First-principles data

At the r2SCAN+rVV10 level, CaY$_{5}$Sb$_{6}$ in C2/m shows an electrons per atom (filled shells, Y 4d) of 2.0, an electrons per atom (filled shells, Sb 5s) of 1.6, a band centre from the Fermi level (filled shells, Sb 5s) of -8.51 eV, an electrons per atom (filled shells, Sb 5p) of 4.0 and a band centre from the Fermi level (filled shells, Sb 5p) of -1.62 eV.
At the r²SCAN level, Nb$_{2}$Ir$_{2}$GaBi in I$\bar{4}$2d shows an electrons per atom (filled shells, Nb 4d) of 4.1, a band centre from the valence band top (filled shells, Nb 4d) of -2.22 eV, an electrons per atom (filled shells, Ir 5d) of 7.9, a band centre from the valence band top (filled shells, Ir 5d) of -3.03 eV, an electrons per atom (filled shells, Ga 4s) of 1.2 and a band centre from the valence band top (filled shells, Ga 4s) of -6.50 eV.
At the r2SCAN+rVV10 level, Rb$_{2}$GeBr$_{2}$F$_{4}$ in I4/mmm shows an electrons per atom (filled shells, Br 4p) of 5.5, a band centre from the valence band top (filled shells, Br 4p) of -0.48 eV, an electrons per atom (filled shells, F 2p) of 5.6 and a band centre from the valence band top (filled shells, F 2p) of -3.12 eV.
According to r2SCAN+rVV10, La$_{4}$AsN$_{2}$Te$_{2}$ in C2/m has an electrons per atom (filled shells, Te 5p) of 4.6 and a band centre from the valence band top (filled shells, Te 5p) of -1.75 eV.
At the r²SCAN level, CsKPbF$_{6}$ in P312 shows an electrons per atom (filled shells, Pb 6p) of 0.7, a band centre from the valence band top (filled shells, Pb 6p) of -2.07 eV, an electrons per atom (filled shells, F 2p) of 5.6 and a band centre from the valence band top (filled shells, F 2p) of -0.69 eV.
According to r²SCAN, Hf$_{3}$NbFe$_{8}$ in R3m has an electrons per atom (filled shells, Hf 5d) of 3.2, a band centre from the Fermi level (filled shells, Hf 5d) of -2.51 eV, an electrons per atom (filled shells, Nb 4d) of 4.3, a band centre from the Fermi level (filled shells, Nb 4d) of -2.56 eV, an electrons per atom (filled shells, Fe 3d) of 6.7 and a band centre from the Fermi level (filled shells, Fe 3d) of -2.62 eV.
At the r2SCAN+U level, KNiH$_{9}$C$_{2}$O$_{10}$ in P$\bar{1}$ shows an electrons per atom (filled shells, K 3p) of 6.0, a band centre from the valence band top (filled shells, K 3p) of -11.74 eV, an electrons per atom (filled shells, Ni 3d) of 8.2, a band centre from the valence band top (filled shells, Ni 3d) of -2.22 eV, an electrons per atom (filled shells, H 1s) of 0.4 and a band centre from the valence band top (filled shells, H 1s) of -7.67 eV.
According to r²SCAN, Ti$_{4}$SbAs$_{2}$P in P$\bar{3}$m1 has an electrons per atom (filled shells, Ti 3d) of 2.9, a band centre from the Fermi level (filled shells, Ti 3d) of -2.35 eV, an electrons per atom (filled shells, Sb 5s) of 1.6, a band centre from the Fermi level (filled shells, Sb 5s) of -10.16 eV, an electrons per atom (filled shells, Sb 5p) of 3.8 and a band centre from the Fermi level (filled shells, Sb 5p) of -3.45 eV.
According to r²SCAN, In$_{2}$Ga$_{3}$ in R$\bar{3}$m has an electrons per atom (filled shells, In 5s) of 1.3, a band centre from the Fermi level (filled shells, In 5s) of -4.32 eV, an electrons per atom (filled shells, In 5p) of 1.6, a band centre from the Fermi level (filled shells, In 5p) of -3.84 eV, an electrons per atom (filled shells, Ga 4s) of 1.2 and a band centre from the Fermi level (filled shells, Ga 4s) of -5.42 eV.
According to r2SCAN+rVV10, C$_{4}$H$_{6}$B$_{12}$Cs$_{2}$I$_{12}$N$_{2}$ in C2/m has an electrons per atom (filled shells, Cs 5p) of 6.0, a band centre from the valence band top (filled shells, Cs 5p) of -7.39 eV, an electrons per atom (filled shells, B 2p) of 2.0, a band centre from the valence band top (filled shells, B 2p) of -4.67 eV, an electrons per atom (filled shells, C 2p) of 2.7 and a band centre from the valence band top (filled shells, C 2p) of -5.57 eV.
At the r²SCAN level, Zr3In3Al2 in P-62m shows an electrons per atom (filled shells, Al 3p) of 2.2 and a band centre from the Fermi level (filled shells, Al 3p) of -3.06 eV.
According to r²SCAN, Sc$_{6}$Ru$_{5}$As in Immm has an electrons per atom (filled shells, Sc 3d) of 1.8, a band centre from the Fermi level (filled shells, Sc 3d) of -2.12 eV, an electrons per atom (filled shells, Ru 4d) of 7.5, a band centre from the Fermi level (filled shells, Ru 4d) of -1.96 eV, an electrons per atom (filled shells, As 4s) of 1.6 and a band centre from the Fermi level (filled shells, As 4s) of -11.86 eV.
According to r²SCAN, NbCoNi$_{6}$ in C2/m has an electrons per atom (filled shells, Nb 4d) of 4.4, a band centre from the Fermi level (filled shells, Nb 4d) of -3.43 eV, an electrons per atom (filled shells, Co 3d) of 7.6, a band centre from the Fermi level (filled shells, Co 3d) of -3.20 eV, an electrons per atom (filled shells, Ni 3d) of 8.8 and a band centre from the Fermi level (filled shells, Ni 3d) of -2.19 eV.
According to r2SCAN+U, Ac$_{2}$NpO$_{6}$ in Pnnm has an electrons per atom (filled shells, Ac 6d) of 1.0, a band centre from the valence band top (filled shells, Ac 6d) of -2.15 eV, an electrons per atom (filled shells, Ac 5f) of 0.4, a band centre from the valence band top (filled shells, Ac 5f) of -1.58 eV, an electrons per atom (filled shells, Np 6d) of 1.6 and a band centre from the valence band top (filled shells, Np 6d) of -2.89 eV.
According to r²SCAN, GaTa(PO4)2(SO4) in Cc has an electrons per atom (filled shells, P 3p) of 1.0, a band centre from the valence band top (filled shells, P 3p) of -5.16 eV, an electrons per atom (filled shells, S 3p) of 1.2, a band centre from the valence band top (filled shells, S 3p) of -6.95 eV, an electrons per atom (filled shells, O 2p) of 4.9 and a band centre from the valence band top (filled shells, O 2p) of -3.15 eV.
According to r2SCAN+rVV10, Fr$_{2}$NaTlCl$_{6}$ in Fm$\bar{3}$m has an electrons per atom (filled shells, Tl 6s) of 1.0, a band centre from the valence band top (filled shells, Tl 6s) of -5.62 eV, an electrons per atom (filled shells, Tl 6p) of 1.4, an electrons per atom (filled shells, Cl 3p) of 5.6 and a band centre from the valence band top (filled shells, Cl 3p) of -0.87 eV.